According to r2SCAN+rVV10, a freestanding (111)-oriented HfO2 thin film 10 cation layers thick, cut from the ferroelectric orthorhombic Pca2_1 phase (P along [001], double-sided H2O adsorption (4 per face) with 1 H⁺ removed at P+ and re-adsorbed at P−, all per 45 Å² cell) (remark: not checked against measurements) has a ⟨q_Bader⟩ of cations in cation layer 7 (numbered from the surface that P points to) of 2.66 e, a ⟨q_Bader⟩ of cations in cation layer 8 (numbered from the surface that P points to) of 2.67 e, a ⟨q_Bader⟩ of cations in cation layer 9 (numbered from the surface that P points to) of 2.66 e and a ⟨q_Bader⟩ of cations in cation layer 10 (numbered from the surface that P points to) of 2.66 e.